When a surface Rh atom (bonded to 9 Rh, and to O of the adsorbate; 0.1 Å above the adsorbate-free surface's top heavy atom) beside intact adsorbed SO2 on bare Rh(111) (coverage 1.01 per nm²) is calculated with r²SCAN on r²SCAN+rVV10 geometries, the atoms-in-molecules (AIM) charge on Rh in the ground state is 0.17 e and the Rh Bader charge (core-hole state, incl. hole charge) is 0.03 e.